First-principles data

crystal & symmetry & system & method & remark & calculated band gap [eV] \\
\hline
Mg2Si2PSbAs2 & C2, monoclinic & - & HSE06 & - & 1.57 \\
NbZrHfTe6 & P3m1, trigonal & -1.6% biaxial strain in the (0001) plane & PBEsol+DMFT & - & 0.00 \\
Cu2MgSiTe4 & I-42m, tetragonal & - & HSE06 & - & 1.63 \\
NbVF6 & I4/mmm & +1.5% biaxial strain in the (001) plane & HSE06 & doubtful & 2.23 \\
Sr2Ca2Bi2S & I4/mmm & - & PBEsol & - & 0.67 \\
AlGa2P2As & I-4m2, tetragonal & at 3 GPa & WC & - & 1.36 \\
Au2Tl2Se3S & Amm2, orthorhombic & +1.2% uniaxial strain along [010] & r²SCAN & - & 0.00 \\
CuCd & P4/mmm, tetragonal & - & TPSS & - & 0.00 \\